First-principles data

formula & space group & method & remark & excess enthalpy over a mechanical mixture of I$\bar{4}$2m Hf$_3$ZrO$_8$ and I$\bar{4}$2m ZrTi$_3$O$_8$ [meV atom⁻¹] \\
\hline
ordered Hf$_{0.5}$Zr$_{0.25}$Ti$_{0.25}$O$_2$ & I$\bar{4}$2m & PBE & doubtful: the cell and its end members may not have kept one structure & -26.19 \\